DFT results

formula, symmetry, method, theoretical band gap [eV]
CrMgN2, P6_3/mmc, DFT-HSE06, 1.40
CuSe4Y5, C2/m, DFT-HSE06, 0.00
Pd8Zn2Se, Immm, DFT-r2SCAN, 0.00
HfNa2Te3, C2/m, DFT-HSE06, 1.55